Calculated properties

SiFI₂ on Si-terminated RhSi(011) in the MnP structure, indexed with b < a < c
functional: rev-vdW-DF2
remark: some starts fell apart, so it may be short-lived
shortest adsorbate-to-substrate Si–Rh bond distance: 2.27 angstrom
shortest adsorbate-to-substrate I–Si bond distance: 2.75 angstrom
internal F-Si bond length of the adsorbate: 1.62 angstrom
longest Si–I bond in the adsorbed species: 2.79 angstrom

SiCl₂ adsorption complex on clean Rh(111), adsorbed without dissociation, 1.01/nm²
functional: vdW-DF2
remark: at best metastable, as a reacted form is lower in r2SCAN+rVV10
shortest Si(adsorbate)-Rh(surface) bond length: 2.33 angstrom